DFT results

- intermetallic Au9AgIn2 (space group I4/mmm, No. 139), I4/mmm atomic arrangement with 56% mixed pairs: SevenNet-0 (machine-learned potential) E_form -0.11 eV per atom
- Mn2NiSn (space group P4/mmm): r2SCAN meta-GGA lowest zone-center optical phonon frequency (negative if imaginary) 93.67 1/cm